Calculated properties

zinc blende GaP, Mo incorporated on the Ga sublattice, lowest-energy structure taken separately for each charge
functional: DFT-HSE06
remark: not checked against measurements
hydrostatic strain-induced shift in formation energy for charge state q = 0 at ΔV/V = -1.5%: 17 meV
hydrostatic strain-induced shift in formation energy for charge state q = 0 at ΔV/V = +1.5%: -16 meV
strain-induced change in formation energy of the defect in charge state 0, most favourable orientation, (001) biaxial strain of -2%: -18 meV
strain-induced change in formation energy of the defect in charge state 0, most favourable orientation, (001) biaxial strain of +2%: -53 meV
formation enthalpy change of the defect in charge state 0 with uniaxial loading along [110] to -1% strain, preferred orientation: -4 meV
formation enthalpy change of the defect in charge state 0 with uniaxial loading along [110] to +1% strain, preferred orientation: -12 meV

amorphous InGaZnO₄ slab bearing 6.9 OH per square nanometer of surface, band of the rock of CH3 bonded to Si (the 3rd highest in wavenumber of 3 such; one mode per cell) at the reacting site after the step O-H* + SiMe3(NMe2) → O-SiMe3* + HNMe2, slab model with a cell area of 1.2 nm²
functional: r2SCAN+rVV10
remark: such values missed their lab check in r2SCAN+rVV10; one small patch, and a learned potential made the glass; the product may have lower forms
harmonic frequency: 657 1/cm
harmonic frequency with H replaced by D: 494 1/cm

Ta₃₆Ti₂₄N₄₀ (amorphous), melt-quenched, frozen ions
functional: PBEsol + Kubo-Greenwood
remark: the same calculation in r2SCAN missed its lab check on glasses; one sample is partly crystalline; a learned potential made the glass
residual resistivity ρ0: 220 uOhm cm

bare monoclinic ZrO2(-111), I atom (in I3Ti; bonded to Ti) of reacted TiI4 (split into I3Ti (on O and Zr) and I (on Zr)), coverage 0.75 per nm²
functional: r2SCAN on r2SCAN+rVV10 geometries
remark: other products may be lower
initial-state Bader charge of I (no core hole): -0.51 e
final-state Bader charge of I, including the core-hole charge: 0.12 e
adsorbate Bader electron gain in the core-hole state (overstates charge transfer): 0.31

β-Si3N4(0001) with 6.0 NH2 and 6.0 NH per nm², etch step (*N)2(*NH)Sn(NH2) + HCl(g) → (*N)2(*NH)SnCl + NH3(g) (HCl replacing NH2; Sn in place of the reacting Si atom), 1.50 nm² cell
functional: HSE06-D3(BJ)//r2SCAN+rVV10
remark: r2SCAN+rVV10 missed its lab check on barriers; a higher saddle may lie on the way; the saddle covers only a later part of the step; the saddle covers only part of the step
activation energy of the reverse reaction starting from the adsorbed products: 0.28 eV

Ru(0001) with one hcp-bound O atom per four top-layer Ru atoms (2×2 periodicity), F atom (bonded to S; one of 2 alike) of intact adsorbed SF4, surface coverage 0.99 nm⁻²
functional: PBEsol ΔSCF on r2SCAN+rVV10 geometries
remark: not checked against measurements; at best metastable, as a reacted form is lower; a bond of the surface opens
EB(F 1s) plus adsorbate-free surface work function, minus EB of F bonded to S in gaseous SF₄ (F–S 1.56 Å): -4.84 eV

hydroxylated α-Al2O3(0001), with 15.3 bridging OH per nm², reaction O-H* + GeBr4 → O-GeBr3* + HBr (first ligand exchange), 1.37 nm² cell
functional: HSE06-D3(BJ)//r2SCAN+rVV10
remark: not checked against measurements
E_ads before reaction (negative = bound): -0.75 eV
reaction energy from separated reactants to separated products: 0.12 eV
ΔE from infinitely separated reactants to infinitely separated products for the best of the sites tested: -0.24 eV

Hf [P63/mmc], dissolved Ga
functional: DFT-r2SCAN
remark: this method missed its lab check on differences between solutes
activation energy for vacancy-mediated diffusion at equilibrium, referenced to the most stable site: 3.36 eV

baddeleyite-type HfO₂, O monovacancy paired with W incorporated on the Hf sublattice, charge 0, spin 1, on the O site with 4 Hf at a mean 2.20 Å, about C1 symmetry, nucleus: Hf with 6 O at 2.02 to 2.24 Å, 3.36 Å from the atom with the most spin
functional: DD-PBE0 on HSE06 geometries
remark: hardly checked against measurements for such a metal; the isotropic part lacks core polarization
A_iso(¹⁷⁷Hf): -10.5 MHz
¹⁷⁷Hf anisotropic hyperfine parameter b (A∥ = a + 2b): -0.56 MHz

bare zinc-blende ZnS(110), O atom (bonded to C, and to Zn of the surface; accepting an H bond from O) of intact adsorbed acetylacetone (enol), surface coverage 0.82 nm⁻²
functional: r2SCAN ΔSCF on r2SCAN+rVV10 geometries
remark: its lab check passed, but had no case like this; less sure, as electrons probably drifted into a level that the hole pulls down
binding energy Eb of the oxygen 1s level with respect to the vacuum level of the surface without adsorbates (calibrated to one measured line): 537.72 eV

2H-AlN, interstitial H paired with Li incorporated on the Al sublattice, charge +1, spin 1, about Cs symmetry, nucleus: N with 4 Al at 1.87 to 1.90 Å, 2.91 Å from the atom with the most spin, mean of 2 alike
functional: r2SCAN on HSE06 geometries
remark: the ground state is unsure
CQ(¹⁴N): 0.30 MHz
Voronoi spin population of the atom: 0.058 electrons

non-crystalline La₂Si₂O₇, reaction Si-O + HBr → Si-Br + H-O of one molecule with one Si-O bond, one scissile bond (1.68 Å, chosen for a low TS), attacked Si center bound to 4 O, leaving-group O to 2 Si and 1 La at 115° and 122° to the scissile bond
functional: r2SCAN+rVV10
remark: this method missed its lab check on reaction energies; a learned potential made the glass; other bonds change too; the search is unsure in glasses with a metal; the molecule splits at another bond first
reaction energy ΔE referenced to the isolated molecule and the bare glass, negative if favorable: 0.72 eV